First-principles data

At the r2SCAN, harmonic level, H2 O3 Sr4 (R-3m) shows a lowest optical phonon at Γ (negative if imaginary) by r2SCAN of 69 cm⁻¹, a highest phonon at Γ without the LO shift by r2SCAN of 1071 cm⁻¹, a lowest phonon among the waves that double the cell (negative if imaginary) by r2SCAN of 32 cm⁻¹, a most imaginary phonon (negative, or 0 if there is none) by r2SCAN of 0 cm⁻¹, a top of the phonon spectrum by r2SCAN of 1120 cm⁻¹ and a mean phonon frequency by r2SCAN of 355 cm⁻¹. At the r2SCAN, harmonic level, intermetallic Y3Cu5 (Cmcm) shows a lowest optical phonon at Γ (negative if imaginary) by r2SCAN of 26 cm⁻¹, a highest phonon at Γ without the LO shift by r2SCAN of 224 cm⁻¹, a lowest phonon among the waves that double the cell (negative if imaginary) by r2SCAN of 12 cm⁻¹, a most imaginary phonon (negative, or 0 if there is none) by r2SCAN of 0 cm⁻¹, a top of the phonon spectrum by r2SCAN of 229 cm⁻¹ and a mean phonon frequency by r2SCAN of 131 cm⁻¹.